First-principles data

Within DFT (r2SCAN), Re located at the Σ7 (321)[-111] symmetrical tilt grain boundary in body-centred cubic Mo (1 solute atom per 0.93 nm²) (remark: not checked against measurements) is found to have a free-surface segregation energy from a substitutional site in bulk Mo (negative if bound) (solute at its most stable site on either fracture surface) of -0.11 eV.